crystal; case; theory; remark; Bader effective charge of the B being attacked [e]; Bader charge on the leaving O atom [e]; q_Bader(attacking H of the molecule) [e]; Bader effective charge of the H atom that undergoes transfer [e]
borophosphosilicate glass (BPSG) with 3 B and 2 P atoms per 14 Si atoms (Si28B6P4O75 cell); reaction B-O + H2 → B-H + H-O of one molecule with one B-O bond, in the pre-reaction complex at a representative 1.37 Å B–O bond, attacked B coordinated by 3 O, leaving O by 1 B and 1 Si at 138° to the bond; r2SCAN+rVV10; the glass is a bond-switching model; 2.44; -1.64; 0.01; -0.01